{"compound": "2-atom Ni cluster supported on α-cristobalite SiO₂(101) with a single-silanol density of 4.9 nm⁻²", "system": "lowest-energy isomer identified, without surface reaction", "method": "rev-vdW-DF2", "remark": "the same calculation in r2SCAN+rVV10 missed its lab check; rests on an intact structure that is metastable against reacting with the surface; the program warned about an electronic state", "binding energy per atom against free atoms (positive if bound) [eV]": 1.99}
{"compound": "Pt cluster of 6 atoms on the Si(111) surface, each top Si site bearing a single CH₃", "system": "lowest-energy isomer identified, without surface reaction", "method": "rev-vdW-DF2", "remark": "the same calculation in r2SCAN+rVV10 missed its lab check; a larger cell may hold a lower, longer shape; rests on an intact structure that is metastable against reacting with the surface; the program warned about an electronic state", "binding energy per atom against free atoms (positive if bound) [eV]": 3.52}
{"compound": "cluster of 4 Pt atoms on a MoS₂ monolayer", "system": "lowest-energy isomer identified, without surface reaction", "method": "rev-vdW-DF2", "remark": "the same calculation in r2SCAN+rVV10 missed its lab check; the program warned about an electronic state", "binding energy per atom against free atoms (positive if bound) [eV]": 3.94}
{"compound": "5-atom Pt cluster on TiN(111) capped by 1 ML NH occupying the N sites of the following layer", "system": "lowest-energy isomer identified, without surface reaction", "method": "GGA-PBEsol", "remark": "the same calculation in r2SCAN+rVV10 missed its lab check; a larger cell may hold a lower, longer shape; rests on an intact structure that is metastable against reacting with the surface; the program warned about an electronic state; an idealized termination", "binding energy per atom against free atoms (positive if bound) [eV]": 4.20}
{"compound": "Ni_5/AlN(101̄0) (clean surface)", "system": "lowest-energy isomer identified, without surface reaction", "method": "rev-vdW-DF2", "remark": "the same calculation in r2SCAN+rVV10 missed its lab check; the program warned about an electronic state", "binding energy per atom against free atoms (positive if bound) [eV]": 3.81}
{"compound": "a 5-atom Ni cluster on graphene", "system": "lowest form found, unreacted with the surface", "method": "rev-vdW-DF2", "remark": "the same calculation in r2SCAN+rVV10 missed its lab check; the program warned about an electronic state", "binding energy per atom against free atoms (positive if bound) [eV]": 2.76}
{"compound": "6-atom platinum cluster on the (111) surface of aluminum", "system": "lowest-energy isomer identified, without surface reaction", "method": "GGA-PBEsol", "remark": "the same calculation in r2SCAN+rVV10 missed its lab check; a larger cell may hold a lower, longer shape; rests on an intact structure that is metastable against reacting with the surface; the program warned about an electronic state; a cluster reacted with the surface in this method", "binding energy per atom against free atoms (positive if bound) [eV]": 6.89}
{"compound": "a 6-atom Ni cluster on monolayer h-BN", "system": "lowest form found, unreacted with the surface", "method": "rev-vdW-DF2", "remark": "the same calculation in r2SCAN+rVV10 missed its lab check; the program warned about an electronic state; a cluster changed between flat and heaped in this method; the flat form isn't level", "binding energy per atom against free atoms (positive if bound) [eV]": 2.82}
{"compound": "Sn_6 cluster adsorbed on bare tetragonal W₂N(001) adopting the β-Mo₂N structure", "system": "lowest-energy isomer identified, without surface reaction", "method": "GGA-PBEsol", "remark": "the same calculation in r2SCAN+rVV10 missed its lab check; the program warned about an electronic state; the surface is metastable, as it has a lower form", "binding energy per atom against free atoms (positive if bound) [eV]": 4.59}
{"compound": "cluster of 6 Ni atoms on a WSe₂ monolayer", "system": "lowest-energy isomer identified, without surface reaction", "method": "rev-vdW-DF2", "remark": "the same calculation in r2SCAN+rVV10 missed its lab check; the program warned about an electronic state", "binding energy per atom against free atoms (positive if bound) [eV]": 3.09}